Computed values

hybrid DFT (HSE06) run on wurtzite Al0.67Sc0.33N with 2.08% Mg on the cation sublattice and 2.08% O on the anion sublattice, stress-free, one quasi-random Al31Sc16MgN47O cell, single domain (remark: not checked against measurements) finished: second-order elastic constant C11 = 311 GPa, second-order elastic constant C12 = 149 GPa, second-order elastic constant C13 = 134 GPa, second-order elastic constant C33 = 197 GPa, second-order elastic constant C44 = 105 GPa
DFT (r2SCAN) run on InP (indium monophosphide), H–B complex (H_i–B_In), in its lowest form at each charge finished: (-/+) transition level above the valence band = 0.77 eV, pressure coefficient of the (+1/-1) transition level relative to the valence band maximum = -29 meV/GPa, pressure coefficient of E_C − ε(+1/-1) = 115 meV/GPa
r2SCAN ΔSCF run on GaN (gallium mononitride), Ga–B complex (Ga_i–B_Ga), charge +1, atom: Ga with 1 B at 1.93 Å and 3 N at 1.93 Å, 1.9 Å from the defect (remark: such values missed their lab check, which had only other elements) finished: Ga 2p BE shift vs. pristine crystal = 0.37 eV, initial-state Ga 2p binding-energy shift with respect to the pristine crystal = 0.62 eV, core-hole screening component of the gallium 2p XPS chemical shift vs. the defect-free crystal = -0.25 eV
DFT (r2SCAN) run on (433) twin interface in C11b MoSi2 finished: closest Mo-Mo approach = 2.97 Å, min. Mo-Si interatomic distance, d_min = 2.39 Å, closest Si-Si approach = 2.44 Å
LAK on r2SCAN geometries run on amorphous ternary oxide containing indium and zinc in a mole ratio of 1 to 1, In atom (bonded to 6 O at 2.11 to 2.26 Å), defect-free, quenched sample 2 (remark: such values missed their lab check, which had only other elements; a learned potential made the glass) finished: ¹¹⁵In quadrupole coupling C_Q (eQV_zz/h) = -137 MHz
DFT (r2SCAN) run on Co at the Σ11 (113)[1-10] symmetric tilt grain boundary of fcc Ir, substituting for Ir 2.3 Å from the boundary plane, one solute atom per 0.86 nm² (remark: this method missed its lab check) finished: solute segregation energy, referenced to a substitutional site in bulk Ir (negative values favour segregation) = 0.04 eV
DFT (r2SCAN) run on ZnO (zinc monoxide) (P6_3mc, no. 186), wurtzite structure, in tension along [0001], other stresses relaxed finished: strain energy at 1% tensile strain = 0.6 meV per atom, strain energy at 2.5% tensile strain = 3.5 meV per atom, strain energy at 5% tensile strain = 14.6 meV per atom, strain energy at 7.5% tensile strain = 33.6 meV per atom, strain energy at 10% tensile strain = 61.1 meV per atom, strain energy at 12.5% tensile strain = 96.8 meV per atom
RPBE//rev-vdW-DF2 run on *AlH(CH3)2I → *AlH(CH3)I + *CH3 on the Al-terminated (110) facet of Al3Ta (remark: this method puts whole depositions too far uphill) finished: ΔE_r (each adsorbed species calculated separately) = -0.27 eV
r2SCAN+rVV10 run on Cu (111), bare, tetrakis(ethylmethylamido)hafnium adsorbed on a full inhibitor layer of butylphosphonic acid (bound by BuPO3H2 → PC4H10O3* + ½ H2; 5.4 per nm²), less one molecule per cell,, 1.48 nm² cell (remark: the reference layer relaxed to a lower form) finished: shortest H···H distance between the molecule and an inhibitor = 2.27 Å, height of the precursor Hf atom above the topmost heavy atom of the undisturbed layer = 4.0 Å, net Bader charge of the adsorbed molecule = 0.01 e
transition-state theory on optB88-vdW//r2SCAN+rVV10 run on a-Si3N4 slab terminated by NH2 (4.3 nm⁻²) and NH (4.3 nm⁻²), reaction [C2H2N3]* + Ru(tmm)(CO)3 → [C2H2N3]Ru(tmm)(CO)2* + CO (Ru(tmm)(CO)3 = tricarbonyl(trimethylenemethane)ruthenium) at a full inhibitor layer of 1,2,4-triazole (bound by triazole + NH2* → C2H2N3* + NH3; 3.4 per nm²), less one molecule per cell,, 1.16 nm² cell, gas at 10 Pa (remark: not checked against measurements; its edge-sharing tetrahedra may be unusually reactive; one patch of a glass that a learned potential made; the separated products may be too high; the slab has a lower form; with estimated vibrations) finished: log10 k_des (k_des in s⁻¹) for the gaseous product at 250 °C = 12.6
rev-vdW-DF2 run on surface-bound BH on the (211) facet of rhodium, 1.07 nm² cell finished: average formation energy per adsorbate at a coverage of 20.6 nm⁻², relative to gas-phase BH3 and H2 = -1.69 eV, average formation energy per adsorbate at a coverage of 22.5 nm⁻², relative to gas-phase BH3 and H2 = -1.61 eV
DD-PBE0 on HSE06 geometries run on Si (elemental silicon), interstitial Ta atom, charge +1, spin 1, about C3v symmetry, nucleus: Si with 4 Si at 2.34 to 2.35 Å, 4.54 Å from the atom with the most spin, mean of 6 alike (remark: the ground state is unsure; sensitive to the k-mesh; the isotropic part lacks core polarization) finished: ²⁹Si isotropic hf coupling (A_xx + A_yy + A_zz)/3 = -6.33 MHz, ²⁹Si dipolar hyperfine coupling T (A∥ = a_iso + 2T) = -0.14 MHz
HSE06 ΔSCF on r2SCAN+rVV10 geometries run on surface of dried amorphous SiO2, with exposed Si atoms under strain and 1.4 free OH per square nanometre, Si atom (in HI2Si; bonded to H and 2 I, and to O of the surface) of reacted SiH2I2 (split into HI2Si (on O) and H (on Si)), coverage 0.69 per nm² (remark: not checked against measurements; one small patch, and a learned potential made the glass; the surface is metastable, as it has a lower form; other products may be lower) finished: E_B(Si 2p3/2) − E_B(Si 2p3/2, Si bonded to 2 H and 2 I in SiH2I2 gas) = -0.08 eV
r2SCAN on HSE06 geometries run on 4H-carborundum (P6_3mc, no. 186), Cl-for-C substitution, 4H polytype, charge 0, spin 1/2, on the hexagonal site of C, about Cs symmetry finished: net unpaired spin on all carbon atoms combined = 0.31 electrons, net unpaired spin on all chlorine atoms combined = 0.02 electrons, net unpaired spin on all silicon atoms combined = 0.67 electrons
LAK + a Boltzmann-Landauer line model run on polycrystalline Au (fcc) line with a 1 nm nonconducting liner, trench twice as deep as wide, 295 K, diffuse walls, grain length a third of the conductor's width (remark: not checked against measurements; some of the line model's inputs missed their lab checks; the functionals differ widely on the bulk resistivity; the grain boundaries' resistance may not be converged; the grain boundaries' resistance may depend on the cell) finished: interconnect line resistance per unit length, trench width 12 nm = 763 Ω/μm
LAK on r2SCAN geometries run on amorphous InGaZnO4, O atom (bonded to 4 In; 3.07 Å from the defect) at an O vacancy (charge 0; the missing O was bonded to 1 In, 1 Ga and 2 Zn; nearest metals In at 1.7 Å, Ga at 1.7 Å, Zn at 2.4 Å, Zn at 2.8 Å and In at 3.6 Å) (remark: such values missed their lab check; a learned potential made the glass) finished: C_Q(¹⁷O) = -2.21 MHz
optB88-vdW//r2SCAN+rVV10 run on Mo(110) surface covered by half a monolayer of oxygen on triply coordinated sites in a (2×1) pattern, reaction SiMe3(NMe2) → C5H14NSi* + H* (by C-H scission, on the surface's metal atoms; SiMe3(NMe2) = (dimethylamino)trimethylsilane), 1.12 nm² cell (remark: r2SCAN+rVV10 missed its lab check on barriers) finished: transition-state energy relative to the adsorbed state = 0.38 eV, energy of the transition state with respect to the separated reactants = -0.52 eV
a collision-limit estimate on r2SCAN-D4//PBE0-D3(BJ) run on gas-phase reaction WCl4(NMe2)2 → WCl4(NMe2) + NMe2 (remark: not checked against measurements) finished: log10 of an upper bound on the high-pressure rate constant in s⁻¹ at 200 °C = -2.5, log10 of an upper bound on the high-pressure rate constant in s⁻¹ at 300 °C = 1.5, log10 of an upper bound on the high-pressure rate constant in s⁻¹ at 400 °C = 4.2
PBE0-D3(BJ)//ωB97X-D3(BJ) run on electron-impact fragmentation of ZnCl2(CO) gas into the anion ZnCl2⁻ and the cation CO⁺ (remark: not checked against measurements) finished: thermochemical threshold at 0 K = 13.02 eV
PBEsol ΔSCF on r2SCAN+rVV10 geometries run on Si0.5Ge0.5(100)-(2×1) slab whose dimer atoms each carry one H, C atom (in C4H12HfO4; bonded to 3 H and O; C-O 1.40 Å; one of 3 alike) of reacted Hf(OMe)4 (inserted into a surface Ge-Si bond), coverage 0.82 per nm² (remark: not checked against measurements; one random arrangement of the alloy; other products may be lower) finished: E_b(C 1s) − E_b(1s of C bonded to 3 H and O in gaseous Hf(OMe)4) = -0.79 eV
r2SCAN with semicore states run on amorphous InGaZnO_x (In/Ga/Zn molar ratio 1/1/2), O atom (bonded to 1 In, 1 Ga and 2 Zn at 1.88 to 2.31 Å), defect-free, quenched sample 6 (remark: such values missed their lab check; a learned potential made the glass; the sign means little, as η is near 1) finished: C_Q(¹⁷O) = -1.88 MHz
PBEsol + transition-state theory with r2SCAN vibrations run on Al3Nb (niobium trialuminide) (I4/mmm, no. 139), 0.2 at.% excess Al, D022 structure (remark: the same calculation in r2SCAN missed its lab check on diffusion in compounds; leaves out a mechanism that could be faster; a lower path may exist) finished: Arrhenius activation energy of the c-axis mass-transport diffusion coefficient of Al (not the tracer coefficient) at 300 °C = 3.78 eV, log10 of the mass-transport (non-tracer) diffusion coefficient of Al along the c axis in cm²/s at 100 °C = -50.7, log10 of the mass-transport (non-tracer) diffusion coefficient of Al along the c axis in cm²/s at 300 °C = -32.9, log10 of the mass-transport (non-tracer) diffusion coefficient of Al along the c axis in cm²/s at 400 °C = -28.0
r2SCAN+rVV10//rev-vdW-DF2 run on carbon adatom layer on the silicon-terminated (111) surface of TiSi2 in the C54 structure, 1.36 nm² cell (remark: not checked against measurements; lies above a mixture of thinner and denser layers in rev-vdW-DF2) finished: average formation energy per adsorbate at a coverage of 2.2 nm⁻², relative to gas-phase CH4 and H2 = 1.79 eV
HSE06-D3(BJ)//r2SCAN+rVV10 run on β-ZrF4(-111) surface, reaction ZrCl4* → Zr vacancy + ZrCl4(g) at a top Zr atom (originally bonded to 6 F), 1.80 nm² cell (remark: not checked against measurements; a state may be metastable) finished: energy change on desorption of the etch product = 1.35 eV
CCSD(T)//PBE0-D3(BJ) run on gas-phase reaction SiPh(OMe)3 + NH3 → Si(NH2)(OMe)3 + C6H6 (remark: not checked against measurements; the barrier from the reactants' complex may be much higher) finished: one-step activation enthalpy at 298 K relative to the separated reactants = 190.0 kJ mol⁻¹
one-shot HSE06 on r2SCAN+rVV10 orbitals and geometries run on freestanding Hf0.5Zr0.5O2 membrane with (011) faces and 4 cation layers, derived from the monoclinic P21/c polymorph, Hf and Zr in alternate planes, bare (remark: not checked against measurements; the k-mesh can miss a band edge) finished: IP (average of both sides) = 7.18 eV, electron affinity χ (two-surface average) = 1.68 eV, computed E_g (counting any surface states) = 5.50 eV
ωB97M-V//ωB97X-D3(BJ) run on gas-phase dissociative ionization e⁻ + Zn(vinyl)2 → Zn(vinyl) + C2H3⁺ + 2 e⁻ (remark: not checked against measurements) finished: thermochemical threshold at 0 K = 11.99 eV
ωB97M-V//ωB97X-D3(BJ) run on the gas-phase dissociative electron attachment e⁻ + HfCl3(NH2) → HfCl2(NH2)⁻ + Cl (remark: not checked against measurements) finished: thermochemical threshold at 0 K = 4.35 eV
LAK on r2SCAN geometries run on heavily doped InAs (F-43m) with 3.7% substitution of In by Si ([Si] = 6.6×10²⁰ cm⁻³), periodic array of neutral dopants, at the undoped r2SCAN+rVV10 lattice, no spin-orbit coupling (remark: the same calculation in HSE06 missed its lab check; the band is ill-defined at some k-points; the Fermi level is uncertain; the sampled k-points may miss some valleys) finished: Fermi energy referenced to the VBM = 1.714 eV, energy upshift ΔE of the fundamental absorption edge = 1.245 eV
transition-state theory on optB88-vdW//r2SCAN+rVV10 run on amorphous HfO2 with 6.7 OH per nm², reaction O-[C4H12NSi]* + HfCl4 → O-HfCl3* + [C4H12NSi]Cl at a full inhibitor layer of bis(dimethylamino)dimethylsilane (bound by SiMe2(NMe2)2 + H* → SiC4H12N* + C2H7N; 1.7 per nm²), less one molecule per cell,, 1.19 nm² cell, gas at 10 Pa (remark: not checked against measurements; from a constrained structure, not a true saddle; one patch of a glass that a learned potential made; other bonds change too; with estimated vibrations) finished: common logarithm of the net per-site reaction rate in s⁻¹ at 150 °C, competition from other reactions ignored = -8.3, common logarithm of the net per-site reaction rate in s⁻¹ at 250 °C, competition from other reactions ignored = -4.2, common logarithm of the net per-site reaction rate in s⁻¹ at 350 °C, competition from other reactions ignored = -1.4
RPBE-D3(0) on r2SCAN+rVV10 geometries run on one H atom on free-standing pristine monolayer h-BN (remark: r2SCAN+rVV10 missed the one such barrier measured; bonds of the sheet break open; the atom probably desorbs more easily than it passes; partly strain, at r2SCAN+rVV10's lattice constant) finished: E_a for sheet penetration from the landing site = 2.82 eV
PBE0-D3(BJ)//ωB97X-D3(BJ) run on gas-phase dissociation Se(NH2)(NEtMe) → Se(NEtMe) + NH2 (remark: not checked against measurements) finished: 0 K bond dissociation energy = 2.13 eV